Q: What does r²SCAN on r²SCAN+rVV10 geometries give for one Cl2 molecule in methyl-terminated OSG (SiCOH) with Me/Si = 1.0 (Si22C22O33H66 cell) (remark: not checked against measurements; the glass is a bond-switching model; for the intact gas, which may also react with the glass; in some cells what the saddle joins is unconfirmed, or the barrier is only a lower bound for its path, or a lower path may be missing, or one of the path's saddles is unconfirmed, so the barrier may be too low, or the top is approximate, as no saddle converged)?
A: The gas permeation barrier, taken as the maximum insertion energy along the easiest path through the glass with respect to the free gas (median of 5 supercells) is 0.78 eV and the median diffusion barrier over 5 cells (highest point on the lowest-barrier path through the glass, relative to the lowest-energy site) is 0.91 eV.

Task: estimate the r²SCAN on r²SCAN+rVV10 geometries result for one HF molecule in vitreous GeS2 (remark: not checked against measurements; a learned potential made the glass).
Answer: gas permeation barrier, taken as the maximum insertion energy along the easiest path through the glass with respect to the free gas (median of 5 supercells) 0.03 eV and median diffusion barrier over 5 cells (highest point on the lowest-barrier path through the glass, relative to the lowest-energy site) 0.39 eV

Q: What does r²SCAN+rVV10 give for one CO2 molecule in vitreous TiSi2O6 (remark: not checked against measurements; a learned potential made the glass; for the intact gas, which may also react with the glass; in some cells counted from a lower form of the glass)?
A: The gas permeation barrier, taken as the maximum insertion energy along the easiest path through the glass with respect to the free gas (median of 5 supercells) is 0.81 eV, the ZPE-corrected Ea for permeation (energy maximum on the lowest-barrier route through the amorphous solid, relative to the free gaseous permeant, median of 5 cells) is 0.86 eV, the median diffusion barrier over 5 cells (highest point on the lowest-barrier path through the glass, relative to the lowest-energy site) is 1.42 eV and the zero-point-corrected migration barrier (maximum along the most favorable pathway through the glass, referenced to the deepest site, median of 5 simulation cells) is 1.45 eV.

Q: What does r²SCAN+rVV10 give for one Kr atom in vitreous Al3O3N (at one cell's bottleneck, in a ring of 5 Al, 2 N and 3 O atoms, centred 1.84 Å from the nearest atom of the undisturbed glass, closest contact Kr to N 2.47 Å) (remark: not checked against measurements; a learned potential made the glass; bonds of the glass change; a lower path may be missing)?
A: The percolation barrier for permeation through the glass, measured from the free gas is 6.92 eV, the ETS − E_min for diffusion (TS: highest point of the easiest path through the glass, min: lowest-energy site) is 3.63 eV and the zero-point contribution to the permeation barrier is 0.03 eV.

Task: estimate the PBE0-D3(BJ) on r²SCAN+rVV10 geometries result for one He atom in vitreous Ta2O5 (at one cell's bottleneck, in a ring of 6 Ta and 6 O atoms, centred 1.73 Å from the nearest atom of the undisturbed glass, closest contact He to O 2.09 Å) (remark: not checked against measurements; a learned potential made the glass).
Answer: percolation barrier for permeation through the glass, measured from the free gas 0.77 eV and ETS − E_min for diffusion (TS: highest point of the easiest path through the glass, min: lowest-energy site) 0.78 eV

Q: What does r²SCAN on r²SCAN+rVV10 geometries give for one H2O molecule in vitreous Na2Si2O5 (remark: not checked against measurements; a learned potential made the glass; for the intact gas, which may also react with the glass; in some cells one of the path's saddles is unconfirmed, so the barrier may be too low, or a lower path may be missing)?
A: The gas permeation barrier, taken as the maximum insertion energy along the easiest path through the glass with respect to the free gas (median of 5 supercells) is 0.34 eV and the median diffusion barrier over 5 cells (highest point on the lowest-barrier path through the glass, relative to the lowest-energy site) is 1.38 eV.

Q: What does r²SCAN on r²SCAN+rVV10 geometries give for one Kr atom in vitreous Zr2Al2O7 (at one supercell's bottleneck, with a closest Kr–O contact of 2.47 Å and its centre 0.98 Å from the nearest atom of the empty host) (remark: not checked against measurements; a learned potential made the glass; bonds of the glass change; what the saddle joins is unconfirmed; the barrier is only a lower bound for its path; a lower path may be missing)?
A: The percolation barrier for permeation through the glass, measured from the free gas is 6.40 eV and the ETS − E_min for diffusion (TS: highest point of the easiest path through the glass, min: lowest-energy site) is 4.06 eV.

Task: estimate the PBE0-D3(BJ) on r²SCAN+rVV10 geometries result for one CH4 molecule in amorphous GeSe2 (at one cell's bottleneck, centred 2.5 Å from the nearest atom of the undisturbed glass, closest contact H to Se 2.51 Å) (remark: not checked against measurements; a learned potential made the glass).
Answer: percolation barrier for permeation through the glass, measured from the free gas 0.71 eV and ETS − E_min for diffusion (TS: highest point of the easiest path through the glass, min: lowest-energy site) 1.04 eV

Task: estimate the r²SCAN on r²SCAN+rVV10 geometries result for one HF molecule in amorphous SiO2 of ordinary density, built by bond switching (at one cell's bottleneck, in a ring of 7 Si and 7 O atoms, centred 2.45 Å from the nearest atom of the undisturbed glass, closest contact H to O 1.62 Å) (remark: not checked against measurements; the glass is a bond-switching model).
Answer: percolation barrier for permeation through the glass, measured from the free gas 0.06 eV and ETS − E_min for diffusion (TS: highest point of the easiest path through the glass, min: lowest-energy site) 0.42 eV

Q: What does r²SCAN on r²SCAN+rVV10 geometries give for one Kr atom in vitreous Al2SiO5 (at one cell's bottleneck, in a ring of 3 Al, 3 Si and 6 O atoms, centred 2.19 Å from the nearest atom of the undisturbed glass, closest contact Kr to O 2.56 Å) (remark: not checked against measurements; a learned potential made the glass; bonds of the glass change)?
A: The percolation barrier for permeation through the glass, measured from the free gas is 3.91 eV.

Task: estimate the rev-vdW-DF2 on r²SCAN+rVV10 geometries result for one N2 molecule in vitreous Nb2O5 (remark: not checked against measurements; a learned potential made the glass; in some cells a lower path may be missing).
Answer: gas permeation barrier, taken as the maximum insertion energy along the easiest path through the glass with respect to the free gas (median of 5 supercells) 2.03 eV

Q: What does rev-vdW-DF2 on r²SCAN+rVV10 geometries give for one triplet O2 molecule in amorphous HfAl2O5 (remark: not checked against measurements; a learned potential made the glass; the search can miss sites where the gas takes an electron or reacts; for the intact gas, which may also react with the glass; in some cells the gas is partly an ion, which semilocal DFT favours, or the barrier is only a lower bound for its path, or a lower path may be missing, or some of the gas's spin passes to the glass, or one of the path's saddles is unconfirmed, so the barrier may be too low, or what the saddle joins is unconfirmed, or the top is approximate, as no saddle converged, or another electronic state may be lower)?
A: The gas permeation barrier, taken as the maximum insertion energy along the easiest path through the glass with respect to the free gas (median of 5 supercells) is 3.54 eV and the median diffusion barrier over 5 cells (highest point on the lowest-barrier path through the glass, relative to the lowest-energy site) is 2.84 eV.

Task: estimate the rev-vdW-DF2 on r²SCAN+rVV10 geometries result for one He atom in vitreous GeSe (at one supercell's bottleneck, with a closest He–Se contact of 2.78 Å and its centre 2.5 Å from the nearest atom of the empty host) (remark: not checked against measurements; a learned potential made the glass).
Answer: percolation barrier for permeation through the glass, measured from the free gas 0.32 eV and ETS − E_min for diffusion (TS: highest point of the easiest path through the glass, min: lowest-energy site) 0.36 eV

Task: estimate the r²SCAN+rVV10 result for one Ne atom in amorphous hydrogenated silicon carbonitride (a-SiCN:H) containing 21 at.% hydrogen (Si46N32C26H28 model) (at one cell's bottleneck, in a ring of 10 Si, 7 C and 3 N atoms, centred 1.83 Å from the nearest atom of the undisturbed glass, closest contact Ne to H 1.97 Å) (remark: not checked against measurements; the glass is a bond-switching model).
Answer: percolation barrier for permeation through the glass, measured from the free gas 0.24 eV, ETS − E_min for diffusion (TS: highest point of the easiest path through the glass, min: lowest-energy site) 0.39 eV and zero-point contribution to the permeation barrier 0.02 eV

Task: estimate the r²SCAN on r²SCAN+rVV10 geometries result for one Ar atom in amorphous InGaZnO4 (remark: not checked against measurements; a learned potential made the glass; in some cells the gas only turns or shifts at the saddle, or the barrier is only a lower bound for its path, or a lower path may be missing, or the top is approximate, as no saddle converged, or one of the path's saddles is unconfirmed, so the barrier may be too low).
Answer: gas permeation barrier, taken as the maximum insertion energy along the easiest path through the glass with respect to the free gas (median of 5 supercells) 4.44 eV and median diffusion barrier over 5 cells (highest point on the lowest-barrier path through the glass, relative to the lowest-energy site) 2.77 eV

Q: What does r²SCAN on r²SCAN+rVV10 geometries give for one HCl molecule in organosilicate glass (SiCOH) with one methyl group to three Si (modelled as Si30C10O55H30) (at one cell's bottleneck, centred 1.07 Å from the nearest atom of the undisturbed glass, closest contact H to O 1.76 Å) (remark: not checked against measurements; the glass is a bond-switching model; one of the path's saddles is unconfirmed, so the barrier may be too low; the top is approximate, as no saddle converged)?
A: The percolation barrier for permeation through the glass, measured from the free gas is 0.47 eV and the ETS − E_min for diffusion (TS: highest point of the easiest path through the glass, min: lowest-energy site) is 0.72 eV.